First-principles data

At the DFT (r2SCAN) level, a vacancy of O in hexagonal La2O3 [P-3m1] (in its lowest form at each charge) (remark: not checked against measurements) shows a lowest principal value of the force dipole tensor at defect charge q = 0 (positive when it dilates the crystal) of 4.4 eV, a median of the three elastic dipole tensor eigenvalues for the defect with charge 0 (positive when the crystal tends to expand) of 5.7 eV and a largest eigenvalue of the defect force-dipole tensor at charge 0 (positive when the defect expands the lattice) of 5.7 eV. According to DD-r2SCAN, sulfur incorporated on the nitrogen sublattice (S_N) in AlN (in its lowest form at each charge) (remark: not checked against measurements) has a lowest principal value of the force dipole tensor at defect charge q = 0 (positive when it dilates the crystal) of 17.8 eV, a median of the three elastic dipole tensor eigenvalues for the defect with charge 0 (positive when the crystal tends to expand) of 19.3 eV and a largest eigenvalue of the defect force-dipole tensor at charge 0 (positive when the defect expands the lattice) of 21.9 eV. According to DD-r2SCAN, interstitial C in 4H-SiC [P63mc] (in its lowest form at each charge) (remark: not checked against measurements) has a lowest diagonal component of the elastic dipole tensor in its principal axes, for charge state +1 and a Fermi level at the valence band edge (positive if it swells the crystal) of 7.7 eV, an intermediate principal value of the elastic dipole tensor (positive = expansive) for charge state +1, Fermi level at the VBM of 17.1 eV and a P_max(q = +1, EF = E_VBM), largest eigenvalue of the elastic dipole tensor (positive = expansion) of 27.2 eV. At the DFT (r2SCAN) level, indium in an interstitial position (In_i) in monoclinic HfO2 (in the lowest form on its migration path) (remark: a rival form or path lies close; not checked against measurements) shows a lowest diagonal component of the elastic dipole tensor in its principal axes, for charge state +1 and a Fermi level at the valence band edge (positive if it swells the crystal) of 11.6 eV, an intermediate principal value of the elastic dipole tensor (positive = expansive) for charge state +1, Fermi level at the VBM of 22.0 eV and a P_max(q = +1, EF = E_VBM), largest eigenvalue of the elastic dipole tensor (positive = expansion) of 29.0 eV. According to DFT (r2SCAN), platinum in an interstitial position (Pt_i) in α-quartz SiO2 (in its lowest form at each charge) (remark: the supercell may bias an open shell's anisotropy; not checked against measurements) has a lowest diagonal component of the elastic dipole tensor in its principal axes, for charge state +1 and a Fermi level at the valence band edge (positive if it swells the crystal) of 2.0 eV, an intermediate principal value of the elastic dipole tensor (positive = expansive) for charge state +1, Fermi level at the VBM of 3.3 eV and a P_max(q = +1, EF = E_VBM), largest eigenvalue of the elastic dipole tensor (positive = expansion) of 6.3 eV. According to DFT (r2SCAN), iron in an interstitial position (Fe_i) in bixbyite In2O3 [Ia-3, no. 206] (in the lowest form on its migration path) (remark: a rival form or path lies close; the supercell may bias an open shell's anisotropy; not checked against measurements) has a lowest diagonal component of the elastic dipole tensor in its principal axes, for charge state +2 and a Fermi level at the valence band edge (positive if it swells the crystal) of 10.2 eV, an intermediate principal value of the elastic dipole tensor (positive = expansive) for charge state +2, Fermi level at the VBM of 10.2 eV and a P_max(q = +2, EF = E_VBM), largest eigenvalue of the elastic dipole tensor (positive = expansion) of 16.5 eV. At the hybrid DFT (HSE06) level, N on O's site next to interstitial H in beta-Ga2O3 [C2/m] (in its lowest form at each charge) (remark: the pair may not be bound; not checked against measurements) shows a lowest diagonal component of the elastic dipole tensor in its principal axes, for charge state +2 and a Fermi level at the valence band edge (positive if it swells the crystal) of -5.0 eV, an intermediate principal value of the elastic dipole tensor (positive = expansive) for charge state +2, Fermi level at the VBM of 9.0 eV and a P_max(q = +2, EF = E_VBM), largest eigenvalue of the elastic dipole tensor (positive = expansion) of 12.3 eV. At the DFT (r2SCAN) level, copper in an interstitial position (Cu_i) in theta-Al2O3 (in the lowest form on its migration path) (remark: not checked against measurements) shows a lowest diagonal component of the elastic dipole tensor in its principal axes, for charge state +1 and a Fermi level at the valence band edge (positive if it swells the crystal) of 10.4 eV, an intermediate principal value of the elastic dipole tensor (positive = expansive) for charge state +1, Fermi level at the VBM of 12.3 eV and a P_max(q = +1, EF = E_VBM), largest eigenvalue of the elastic dipole tensor (positive = expansion) of 20.7 eV. According to HSEsol, a silicon vacancy (V_Si) in zircon (ZrSiO4) (in its lowest form at each charge) (remark: not checked against measurements) has a lowest diagonal component of the elastic dipole tensor in its principal axes, for charge state -4 and a Fermi level at the valence band edge (positive if it swells the crystal) of 17.9 eV, an intermediate principal value of the elastic dipole tensor (positive = expansive) for charge state -4, Fermi level at the VBM of 17.9 eV and a P_max(q = -4, EF = E_VBM), largest eigenvalue of the elastic dipole tensor (positive = expansion) of 29.0 eV. At the DFT-PBEsol level, a nickel vacancy next to palladium incorporated on the nickel sublattice (V_Ni–Pd_Ni) in MnP-type NiSi (in the lowest form on its migration path) (remark: a rival form or path lies close; not checked against measurements) shows a minimum principal component of the elastic dipole tensor (positive = expansive) of -0.5 eV, a P2, elastic dipole tensor eigenvalue with P1 ≤ P2 ≤ P3 (positive for expansion) of 1.3 eV and a largest principal value of the elastic dipole tensor (positive for lattice expansion) of 1.8 eV. At the DD-r2SCAN level, a substitutional palladium impurity (Pd_Si) in Si (in its lowest form at each charge) shows a lowest diagonal component of the elastic dipole tensor in its principal axes, for charge state +1 and a Fermi level at the valence band edge (positive if it swells the crystal) of -4.2 eV, an intermediate principal value of the elastic dipole tensor (positive = expansive) for charge state +1, Fermi level at the VBM of -3.2 eV and a P_max(q = +1, EF = E_VBM), largest eigenvalue of the elastic dipole tensor (positive = expansion) of 5.2 eV. According to DD-r2SCAN, titanium incorporated on the zirconium sublattice (Ti_Zr) in monoclinic ZrO2 [P21/c, no. 14] (in its lowest form at each charge) (remark: the supercell may bias an open shell's anisotropy; not checked against measurements) has a lowest diagonal component of the elastic dipole tensor in its principal axes, for charge state -2 and a Fermi level at the valence band edge (positive if it swells the crystal) of -0.1 eV, an intermediate principal value of the elastic dipole tensor (positive = expansive) for charge state -2, Fermi level at the VBM of 1.0 eV and a P_max(q = -2, EF = E_VBM), largest eigenvalue of the elastic dipole tensor (positive = expansion) of 10.2 eV. At the DD-r2SCAN level, F on O's site next to a vacancy of N in Si2N2O [Cmc21] (in its lowest form at each charge) (remark: not checked against measurements) shows a lowest diagonal component of the elastic dipole tensor in its principal axes, for charge state -2 and a Fermi level at the valence band edge (positive if it swells the crystal) of -13.4 eV, an intermediate principal value of the elastic dipole tensor (positive = expansive) for charge state -2, Fermi level at the VBM of 2.4 eV and a P_max(q = -2, EF = E_VBM), largest eigenvalue of the elastic dipole tensor (positive = expansion) of 11.8 eV. At the hybrid DFT (HSE06) level, carbon in an interstitial position (C_i) in ZrHfO4 [Pc, no. 7] (an ordered alloy, in the lowest form on its migration path) (remark: a rival form or path lies close; not checked against measurements) shows a lowest diagonal component of the elastic dipole tensor in its principal axes, for charge state -2 and a Fermi level at the valence band edge (positive if it swells the crystal) of 6.1 eV, an intermediate principal value of the elastic dipole tensor (positive = expansive) for charge state -2, Fermi level at the VBM of 19.4 eV and a P_max(q = -2, EF = E_VBM), largest eigenvalue of the elastic dipole tensor (positive = expansion) of 21.4 eV. At the hybrid DFT (HSE06) level, manganese incorporated on the titanium sublattice (Mn_Ti) in anatase (TiO2) (in its lowest form at each charge) (remark: the supercell may bias an open shell's anisotropy; not checked against measurements) shows a lowest diagonal component of the elastic dipole tensor in its principal axes, for charge state -1 and a Fermi level at the valence band edge (positive if it swells the crystal) of -0.7 eV, an intermediate principal value of the elastic dipole tensor (positive = expansive) for charge state -1, Fermi level at the VBM of 6.3 eV and a P_max(q = -1, EF = E_VBM), largest eigenvalue of the elastic dipole tensor (positive = expansion) of 6.3 eV. At the DFT (r2SCAN) level, sulfur in an interstitial position (S_i) in β-Si3N4 [P63/m, no. 176] (in the lowest form on its migration path) (remark: a rival form or path lies close; not checked against measurements) shows a lowest diagonal component of the elastic dipole tensor in its principal axes, for charge state -2 and a Fermi level at the valence band edge (positive if it swells the crystal) of 3.6 eV, an intermediate principal value of the elastic dipole tensor (positive = expansive) for charge state -2, Fermi level at the VBM of 3.6 eV and a P_max(q = -2, EF = E_VBM), largest eigenvalue of the elastic dipole tensor (positive = expansion) of 9.2 eV.